Simulation summary

| compound | symmetry | case | theory | remark | mean phonon-defect scattering rate τ⁻¹ at 2 THz from the force-constant perturbation V<sub>K</sub> alone [ns⁻¹] | mean phonon-defect scattering rate τ⁻¹ at 3 THz from the force-constant perturbation V<sub>K</sub> alone [ns⁻¹] | mean phonon-defect scattering rate τ⁻¹ at 4 THz from the force-constant perturbation V<sub>K</sub> alone [ns⁻¹] | mean phonon-defect scattering rate τ⁻¹ at 6 THz from the force-constant perturbation V<sub>K</sub> alone [ns⁻¹] | mean phonon-defect scattering rate τ⁻¹ at 8 THz from the force-constant perturbation V<sub>K</sub> alone [ns⁻¹] | mean phonon-defect scattering rate τ⁻¹ at 12 THz from the force-constant perturbation V<sub>K</sub> alone [ns⁻¹] |
|---|---|---|---|---|---|---|---|---|---|---|
| 3C-silicon carbide | F-43m | vanadium substitutional on carbon, charge +3, V relaxed off the site, like an interstitial beside a vacancy, no free-carrier scattering, 1e20 defects/cm³ | PBEsol (partly with r2SCAN force constants) + T-matrix and Boltzmann transport | the same calculation in r2SCAN missed its lab check on dopants that give free carriers; the defect's scattering is probably a little low | 0.94 | 8.3 | 100 | 170 | 190 | 240 |